compound & space group & case & functional & N(E) within ~0.2 eV of EF [states/eV per atom] \\
\hline
L12 Pt₃Zn & Pm3̄m, no. 221 & (111) surface, 6.7 Å thick film & PBEsol & 0.991 \\